Simulation summary

Fe1 Ga1 O6 Zn3 (R3m) was studied in EV93, where its total magnetic moment per atom equals 0.2 μB per atom.
Ni1 O4 V1 (Imma) (biaxially strained by +2.4% in the (001) plane) was studied in GAM, where its total magnetic moment per atom equals 0.3 μB per atom.
Co1 Fe5 Rh2 (P4/mmm) was studied in GGA-PBEsol, where its bulk modulus B0 equals 217 GPa.
Cd1 Pb3 Se1 Te3 (Cm) (biaxially strained by +3% in the (001) plane) was studied in r²SCAN, where its E_strained − E_unstrained equals 11.76 meV/atom and its average in-plane stress (tensile positive) equals 0.806 GPa.
H3 O1 V1 (Aem2) was studied in HSE06+D3(BJ), where its total magnetic moment per atom equals 0.4 μB per atom.
Within HSE, BiF3 (bismuth trifluoride) (P63/mmc) (at a pressure of 10 GPa) is found to have a strong-absorption onset (α = 10 μm⁻¹) of 7.073 eV, a reflectance at 589 nm of 8.344 %, a 589 nm refractive index of 1.812, an Im(ñ) at 589 nm of 0.000 and an Im(ñ) at 193 nm of 0.000. Measurements on BiF3 (phase not stated) at ambient pressure find a refractive index of 1.74 (at 589 nm).
Within GGA-PBEsol, Ca6 Hf1 S8 (Fm-3m) is found to have a mean atomic volume of 23 A^3/atom.
Within r2SCAN+D3(BJ), C6H3I3 (P212121) (at a pressure of 4.5 GPa) is found to have a frequency of the lowest Γ-point optical mode (negative values denote imaginary frequencies) of 34.06 cm^-1.
Al1 Ga1 Mg6 (P4/mmm) was studied in GGA-PBEsol, where its mean atomic volume equals 20 A^3/atom.
CsHfCl3 (P63/mmc) was studied in LDA (remark: without LO-TO splitting), where its highest phonon wavenumber at q = 0 (without LO–TO splitting) equals 285 cm^-1.
Within PET-OMAD-S (machine-learned potential), F7 K3 Mg2 (I4/mmm) (biaxially strained by -1% in the (001) plane) is found to have a mean atomic volume of 14 A^3/atom.
C28H32ZnO9 (C2) was studied in r2SCAN+D3(BJ), where its CBM effective mass equals 2.85 m_0.
Within HSE12s, CoTe (I-4m2) is found to have a computed bandgap energy of 0.0 eV.
Cu7 O12 Sc1 (Im-3) (+3% (110) biaxial strain, out-of-plane dimension fixed) was studied in r²SCAN, where its DOS near EF (about ±0.4 eV) equals 0.415 states/eV per atom, its E_strained − E_unstrained equals 21.79 meV/atom and its average in-plane stress (tensile positive) equals 12.19 GPa.
Within GGA-PBEsol, Fe3Mn2Pt4Au3 (P2/m) is found to have a DOS near EF (about ±0.4 eV) of 0.991 states/eV per atom, a spin polarization around the Fermi energy of -18.33 % and a maximum spin magnetic moment on a single atom of 3.541 μB.
C8H24Cl2AgN4O8 (P-1) was studied in rVV10, where its DOS near EF (about ±0.4 eV) equals 0.060 states/eV per atom.